Simulation summary

| compound | method | remark | Schottky barrier Φ<sub>n</sub> [eV] | Schottky barrier Φ<sub>p</sub> [eV] | experimental value |
|---|---|---|---|---|---|
| Pd(111) on a trigonal SiO<sub>2</sub>(01-11) substrate | r2SCAN+rVV10 with HSE06 band edges | this method failed a lab check: a barrier's change between two metals on one substrate | 4.21 | 3.65 | Pd on SiO2 (amorphous): Schottky barrier for electrons 4.2 eV (film) |